DFT results

r²SCAN+rVV10 gives an Al atom (bonded to 3 Cl, and to O of the surface) of intact adsorbed AlCl3 on hydroxylated (001) surface of monoclinic HfO2 with 7.6 bridging OH groups per nm² (adsorption density 0.95 nm⁻²) (remark: at best metastable, as a reacted form is lower) a shortest Al-Cl bond distance of 2.14 angstrom, a largest bonded Al–Cl distance of 2.18 angstrom, a length of the Al-O bond to the substrate of 1.76 angstrom and a height above the topmost non-hydrogen atom of the adsorbate-free surface of 1.6 angstrom.